Simulation summary

1. Hf4IrAg (No. 123): r2SCAN meta-GGA dip position in the reflection spectrum 430 nm, R_min at the reflectivity dip 48 %